DFT results

Ru(0001) (clean surface), surface Ru atom (bonded to 9 Ru, and to O of the adsorbate; 0.1 Å above the adsorbate-free surface's top heavy atom; one of 3 alike) beside intact adsorbed RuO4, coverage = 0.99/nm2 | r2SCAN+rVV10 (remark: partly dissociated, with a bond stretched by over 18%; at best metastable, as a reacted form is lower) | minimum bond distance r_min(Ru–Ru) 2.62 Å | longest Ru–Ru bond length 2.74 Å | Ru(surface)-O(adsorbate) bond distance 2.05 Å